Simulation summary

* orthorhombic PdSi [Pnma], MnP-type phase, lattice parameters b < a < c, shear deformation in the (101)[010] system with relaxation of the other stresses: r²SCAN distance between the Si-Si neighbours that the load stretches most (at 14% shear strain) 2.993 Å, distance between the Si-Si neighbours that the load stretches most (at 15.8% shear strain) 2.895 Å, distance between the Si-Si neighbours that the load stretches most (at 17.5% shear strain) 2.790 Å